DFT results

Formula & System & Theory & Remark & Harm. freq. [cm^-1] \\
\hline
α-cristobalite SiO2(101) with a single-silanol density of 4.9 nm⁻² & band of the torsion of OH bonded to Si (the 3rd highest in wavenumber of 3 such; one mode per cell) at the reacting site after the step Si-O-H* + HfCl4 → Si-O-HfCl3* + HCl (earlier: SiCl4 binds at O-H and loses Cl as HCl, then H2O replaces the grafted group's Cl with OH, releasing HCl (three times)), slab model with a cell area of 1.6 nm² & DFT (PBEsol) & such values missed their lab check in r2SCAN+rVV10; the product may have lower forms; less sure, as it couples to atoms that were held & 548 \\